Computed values

α-cristobalite SiO2(101) with 4.9 Cl per nm², etch step (*O)3SiCl + Cl2(g) → (*O)2SiCl2 + *OCl (Cl2 breaking the Si-O back bond), 1.63 nm² cell by HSE06-D3(BJ)//r2SCAN+rVV10 (remark: not checked against measurements) => pre-reaction adsorption energy (negative = favorable) -0.28 eV, relative energy of the product (separated reactants = 0) 2.22 eV, reaction energy from separated reactants to product at the most favorable site found 2.08 eV
amorphous mixed oxide of indium, gallium and zinc in the atomic proportions 10:1:1, O atom (bonded to 3 In and 1 Zn at 2.05 to 2.26 Å), defect-free, melt-quenched sample 7 by r2SCAN (remark: such values missed their lab check; a learned potential made the glass) => electric quadrupole coupling constant C_Q of the O-17 nucleus -1.44 MHz, electric field gradient asymmetry parameter 0.85
silicon at a Σ13 (510)[001] symmetrical tilt grain boundary in body-centered cubic tungsten, interstitial solute, 1.3×10¹⁴ atoms/cm² by r2SCAN => minimum Si-W distance 2.47 angstrom, QTAIM (Bader) atomic charge of the Si solute -0.75 e, GB expansion along the plane normal, referenced to the clean GB 0.12 angstrom
the reaction Ir(cod)(Cp)* → Ir(cyclo[CCHCHCHCH])(cod)* + H* on Ir(211) precovered with 7.7 O per nm², 1.82 nm² cell, cod: 1,5-cyclooctadiene by optB88-vdW//rev-vdW-DF2 (remark: the same calculation in rev-vdW-DF2 missed its lab check on clean surfaces' barriers; the barrier may be too low, as DFT didn't follow the whole path; the clean surface was searched harder than the layer; it binds differently on the clean surface; the clean surface's value is doubtful) => transition-state destabilisation relative to the clean surface, both energies referenced to the gas (positive = less stable) 1.11 eV
an extra O atom in amorphous Ni50Ta50, mean over cells, no tunneling by RPBE + harmonic transition-state theory on rescaled r2SCAN geometries and vibrations (remark: not checked against measurements; the glass itself settled at a site, which makes this unsure; a most stable site has a host atom moved to another place, and a lower one may have been missed; for H in metallic glasses such barriers are mostly above the measured ones; a learned potential made the glass; may be off by several orders of magnitude) => decadic logarithm of the 25 °C diffusion constant in m²/s -38.6, decadic logarithm of the 100 °C diffusion constant in m²/s -32.1, decadic logarithm of the 400 °C diffusion constant in m²/s -20.8
monoclinic HfO2 (P21/c), Tc on Hf's site, charge +1, spin 1, about C1 symmetry, nucleus: O with 1 Tc at 2.06 Å and 3 Hf at 2.17 to 2.28 Å, 2.06 Å from the atom with the most spin by HSE06 => smallest-magnitude principal value of the ¹⁷O hyperfine tensor -1.38 MHz, intermediate-magnitude principal value of the ¹⁷O hyperfine tensor 4.91 MHz, ¹⁷O HFC principal value A_ii (greatest in magnitude) -7.84 MHz, A_iso^core(¹⁷O) 1.47 MHz
intermediate of the gas-phase ligand exchange Ni(CH2CHCH2)Cp + Ga(CH3)3 → Ni(CH3)Cp + Ga(CH2CHCH2)(CH3)2, spin multiplicity 1, containing both the breaking and the forming bonds by ωB97X-D3(BJ) => Ga–C distance (bond formed in the reaction) 2.44 angstrom, Mayer bond order of the Ga–C bond formed in the reaction 0.42
a single In adatom on bare MgO(100) by transition-state theory on rev-vdW-DF2 with r2SCAN+rVV10's prefactor (remark: the same calculation in r2SCAN+rVV10 missed its lab check on barriers; only a scale, as the barrier is under 3 kT) => adatom hop rate per path along the easy diffusion direction at 25 °C 3e+11 s⁻¹, adatom hop rate per path along the easy diffusion direction at 100 °C 3.7e+11 s⁻¹, adatom hop rate per path along the easy diffusion direction at 250 °C 4.6e+11 s⁻¹, adatom hop rate per path along the easy diffusion direction at 400 °C 5.2e+11 s⁻¹
3C-SiC (F-43m), Au on the Si site, 3C polytype, charge 0, spin 3/2, about Td symmetry, nucleus: Au with 4 C at 2.12 to 2.13 Å, part of the defect and with the most spin by r2SCAN on HSE06 geometries (remark: transition-metal guests' couplings missed their lab check; the orbital term is left out, and may be large) => ¹⁹⁷Au Fermi contact term a_iso -70.2 MHz, ¹⁹⁷Au anisotropic hyperfine coupling b (A_∥ = a + 2b) 0.00 MHz
amorphous mixed oxide of indium, gallium and zinc in the atomic proportions 2:1:3, O atom (bonded to 1 Ga and 3 Zn; 3.04 Å from the defect) at an O vacancy (charge 0; the missing O was bonded to 1 In and 2 Zn; nearest metals Zn at 1.2 Å, In at 1.8 Å, Zn at 2.5 Å, Zn at 3.3 Å and Zn at 3.3 Å) by r2SCAN (remark: not checked against measurements; a learned potential made the glass; with the core hole its sign may differ) => initial-state ΔBE(O 1s) vs. the O mean in the defect-free film 0.70 eV, defect-induced initial-state shift in the O 1s binding energy of the same atom 0.19 eV
clean (010) face of beta-Ga2O3, etch step *OH + *OH → *O + H2O(g) (H2O forming from OH and a neighbouring OH; once the site has reacted with 2 HF), 1.37 nm² slab model by rev-vdW-DF2//r2SCAN+rVV10 (remark: not checked against measurements; a higher saddle may lie on the way; the initial surface may have a lower form; the product is barely a minimum; the saddle covers only a later part of the step; the saddle covers only part of the step; the surface is metastable, as it has a lower form) => reverse barrier from the adsorbed products 0.02 eV
Si2H6* → 2 SiH3* on Br-precovered, Si-terminated NbSi2(10-12) (6.5 Br nm⁻²), lateral cell area: 1.53 nm² by RPBE//rev-vdW-DF2 (remark: the surface itself rearranges; the layer rearranges into a higher form than its reference, and a lower one may exist; only an estimate, as no saddle converged) => activation energy of the reverse reaction from the separately adsorbed products 1.80 eV, E_TS − E(gas-phase reactant) 2.69 eV
initially bare GaAs(110), then modified (added Cl: 1.5 per nm²), recoil ejection of AsCl from the surface, kick along the outward normal to the group AsCl as a whole, which has 3 As-Ga bonds to the surface and whose As lies 1.99 Å below the highest atom, 1.35 nm² cell at 0 K, one trajectory after a recoil of 6.19 eV by r2SCAN molecular dynamics => sum of the sphere-projected local magnetic moments on the AsCl at 16.25 fs 0.00 Bohr magnetons, sum of the sphere-projected local magnetic moments on the AsCl at 33.61 fs 0.00 Bohr magnetons, sum of the sphere-projected local magnetic moments on the AsCl at 52.86 fs 0.00 Bohr magnetons, sum of the sphere-projected local magnetic moments on the AsCl at 76.21 fs 0.00 Bohr magnetons, sum of the sphere-projected local magnetic moments on the AsCl at 107.47 fs 0.22 Bohr magnetons, sum of the sphere-projected local magnetic moments on the AsCl at 147.66 fs 0.74 Bohr magnetons
an interstitial O2 molecule in amorphous In-Ga-Zn oxide (In:Ga:Zn = 1:4:1) by r2SCAN (remark: a learned potential made the glass; not checked against measurements, and a related check on crystals missed) => SD of ε(0/-2) over sites next to voids 0.18 eV, SD of ε(0/-1) over sites next to voids 0.34 eV, SD of ε(-1/-2) over sites next to voids 0.25 eV
ZrSiO4 (I41/amd), Zn at an interstitial site by r2SCAN => Bader charge on Zn for defect charge state q = +2 1.31 e, Bader charge on Zn for defect charge state q = +1 1.14 e, Bader charge on Zn for defect charge state q = 0 0.48 e
shorted FeCAP made of (111)-oriented Pca21 HfO2 and Ru(0001) electrodes, 6 cation planes thick, hcp Ru strained to fit the film, abrupt single-domain model, polarization counted from cubic fluorite, with 1/2 O added and 1/2 H added for each outermost cation at its top interface, polarized toward the top interface, planes counted from the interface that the polarization points away from by r2SCAN+rVV10 (remark: not checked against measurements) => out-of-plane polar cation–anion displacement in cation layer 1 0.16 angstrom, out-of-plane polar cation–anion displacement in cation layer 2 0.19 angstrom, out-of-plane polar cation–anion displacement in cation layer 3 0.18 angstrom, out-of-plane polar cation–anion displacement in cation layer 4 0.18 angstrom, out-of-plane polar cation–anion displacement in cation layer 5 0.18 angstrom, out-of-plane polar cation–anion displacement in cation layer 6 0.20 angstrom
amorphous Ta2O5 with one added Rh atom, charge q = +2, average of all cells by r2SCAN (remark: not checked against measurements; a learned potential made the glass) => energy barrier to migrate 10 Å from the most stable site 1.75 eV
AlNb3 (Pm-3n), free-standing [111] NW (diameter 0.77 nm), 24 atoms per unit cell, composition Al6Nb18 by PBEsol on rescaled r2SCAN geometries (remark: functionals differ widely on its moments) => density of states at the Fermi level 1.34 states/(eV atom)
amorphous mixed oxide of indium, gallium and zinc in the atomic proportions 5:1:3, O atom (bonded to 3 In and 1 Zn; 3.38 Å from the defect) at an O vacancy holding one H (charge +1; as H on metal; the missing O was bonded to 2 In and 2 Zn; nearest metals Zn at 1.9 Å, Zn at 2.0 Å, In at 2.2 Å, In at 2.4 Å and Ga at 3.3 Å) by r2SCAN (remark: such values missed their lab check; a learned potential made the glass) => electric quadrupole coupling constant C_Q of the O-17 nucleus 2.34 MHz, electric field gradient asymmetry parameter 0.48
breaking of the In-As bond in a cluster model of InAs, In(OH)2(H2O)-AsH2, on reaction with HF in the aqueous phase, no further explicit waters, etchant at 1 mol/L, a path on which the metal first binds the new group by B3LYP-D4/C-PCM (remark: this method missed its lab check; the metal has fewer neighbors than in many solids, so may react far more easily than its film; the metal may hold too few waters; ωB97M-V's barriers on metals are below measured ones) => Gibbs free energy increase at 25 °C between the two points that define the ωB97M-V barrier 107.5 kJ/mol
Ru diffusion along the Σ5 (001) twist grain boundary in fcc Rh by r2SCAN (remark: this method missed its lab check; may depend on the cell's width) => Q = E_f + E_m along [310] (E_f = 0 if no defect must form) 2.27 eV
a-In-Ga-O (cation ratio In:Ga = 1:2), O atom (bonded to 2 In and 2 Ga; to 1 In and 2 Ga without the defect; 2.43 Å from the defect) at an O vacancy holding one H (charge +1; as H on metal; the missing O was bonded to 3 Ga; nearest metals Ga at 1.7 Å, Ga at 1.9 Å, Ga at 2.2 Å, In at 3.2 Å and Ga at 3.7 Å) by r2SCAN (remark: such values missed their lab check; a learned potential made the glass; includes a lasting rearrangement of the glass) => electric quadrupole coupling constant C_Q of the O-17 nucleus -2.56 MHz, electric field gradient asymmetry parameter 0.78
InGaZnO4 (amorphous), O atom (bonded to 1 In, 2 Ga and 1 Zn; 2.51 Å from the defect) at an O vacancy (charge +2; the missing O was bonded to 2 In and 2 Ga; nearest metals In at 2.2 Å, Ga at 2.3 Å, Ga at 2.4 Å, In at 2.7 Å and Ga at 3.3 Å) by HSE06 on r2SCAN geometries (remark: such values missed their lab check; a learned potential made the glass) => electric quadrupole coupling constant C_Q of the O-17 nucleus -3.70 MHz
Ti2CN (I41/amd), Pd on the N site, alloy with an ordered atomic arrangement by optB86b-vdW on r2SCAN geometries (remark: not checked against measurements) => dissolution energy of Pd with bulk Pd and N2 as reference states 6.47 eV